LAK on r2SCAN geometries gives an O atom (bonded to 1 In and 2 Ga at 1.85 to 2.20 Å) in amorphous InGaZnO_x (In/Ga/Zn molar ratio 2/3/1) (defect-free, melt-quenched sample 4) (remark: such values missed their lab check; a learned potential made the glass) a ¹⁷O quadrupolar coupling constant C_Q of -4.53 MHz.
rev-vdW-DF2 predicts that the band of the O-H stretch of OH bonded to Si (one mode per cell) at the reacting site after the step O-H* + HfCp2Cl2 → O-Hf(C5H5)2Cl* + HCl on α-cristobalite SiO2(101) with 4.9 single silanols per nm² (1.6 nm² cell) (remark: not checked against measurements; the product may have lower forms) has an infrared intensity I⊥ (per cell, field perpendicular to the surface plane) of 6.1 km/mol.
HSE06 predicts that substitutional germanium on the aluminum site adjacent to substitutional nitrogen on the oxygen site (Ge_Al–N_O) in alpha-aluminum oxide (lowest-energy configuration for each charge state) (remark: the pair may not be bound; not checked against measurements) has a lowest principal value of the elastic dipole tensor for q = -2, EF = E_VBM (positive = expansive) of 8.3 eV, a second-largest principal value of the elastic dipole tensor Pij at q = -2 with the Fermi level at the valence band edge (positive sign for expansion) of 34.8 eV and a largest elastic dipole eigenvalue at charge -2, Fermi energy at the valence-band maximum (positive if the lattice expands) of 37.7 eV.
r²SCAN gives interstitial hydrogen close to the interface between SiO2 and GaN(1-100) (0.1 Å into the amorphous SiO2 from interface 1, bonded to 1 N at charge +1, bonded to 1 N at charge -1, Fermi level at the VBM of GaN, against H2 molecules) (remark: one site in one model; its depth differs with its charge; not checked against measurements) an E_f (q = +1) of -1.31 eV.